DFT results

Task: estimate the r²SCAN result for TlTi5Se8 in C2/m (at 3 GPa).
Answer: density of states within about 0.4 eV of the Fermi level 0.644 states/eV per atom

Q: What does revPBE give for rubidium-intercalated graphite (RbC8) (-1.2% strain applied along the [010] axis) (remark: doubtful)?
A: The density of states within about 0.4 eV of the Fermi level is 0.180 states/eV per atom.